Computed values

r2SCAN+rVV10 gives C₆H₆Br₂ in P3₂21 an electron effective mass along c of 0.82 m₀.

DFT-HSE06 gives AgTiPS₅ in P1̄ a computed band gap of 1.64 eV.

DFT-r2SCAN predicts that Ru₄RhPt₄ in I4/mmm has an interband contribution to ε_2 at 0.5 eV of 217, an interband contribution to ε_2 at 0.75 eV of 178, an interband contribution to ε_2 at 1 eV of 120, an interband contribution to ε_2 at 1.25 eV of 80, an interband contribution to ε_2 at 1.5 eV of 61 and an interband contribution to ε_2 at 2 eV of 37.

DFT-r2SCAN gives SRO (SrRuO₃) in C2/c a principal component of the electric field gradient at the strontium site of 4.63 ×10²¹ V/m², an asymmetry parameter of the electric field gradient at Sr of 0.90, a Sr quadrupolar coupling constant C_Q (absolute value) of 34.1 MHz and a max. NQR freq. (Sr) of 5.30 MHz.